Crystal	Case	Theory	Remark	Result
α-cristobalite SiO2(101) surface with 4.9 single silanol groups per nm²	C atom (in a molecule with no bond to the surface; bonded to 2 H, O and C; one of 3 alike) of intact adsorbed Sb(OEt)3, coverage 0.61 × 10¹⁴ cm⁻²	HSE06 ΔSCF on r2SCAN+rVV10 geometries	not checked against measurements; less sure, as electrons probably drifted into a level that the hole pulls down	core-level C 1s binding-energy shift (relative to C bonded to 2 H, O and C in gaseous Sb(OEt)3) 0.08 eV
hydroxylated m-HfO2(-111) surface with terminal OH, bridging OH and H2O coverages of 2.3, 2.3 and 2.3 nm⁻²	C atom (in C5HF6O2; bonded to H and 2 C) of reacted hexafluoroacetylacetone (enol) (split into C5HF6O2 (on Hf) and H (on O)), coverage 0.76 × 10¹⁴ cm⁻²	r2SCAN ΔSCF on r2SCAN+rVV10 geometries	not checked against measurements; other products may be lower	C 1s binding energy minus that of C attached to H and 2 C in gas-phase hexafluoroacetylacetone -2.01 eV; initial-state part of the C 1s shift (relative to C bonded to H and 2 C in gaseous Hhfac) -0.81 eV; final-state (screening) part of the C 1s shift (relative to C bonded to H and 2 C in gaseous Hhfac) -1.20 eV